First-principles data

We ran DFT (PBEsol) on a neutral barium vacancy (9-fold site) in Ba2As (#62) (24-atom host supercell) and found that its N(E) within ~0.4 eV of EF is 0.866 states/eV per atom.
When Bi6Sn3Ce2La (#12) is calculated with r2SCAN meta-GGA, the N(E) within ~0.4 eV of EF is 1.348 states/eV per atom, the ω_max(Γ) of the simulation cell is 117.8 cm^-1 and the energy relative to the composition-weighted average of LaSnBi2 and CeSnBi2 in their P4/mmm forms is -1.680 meV per atom.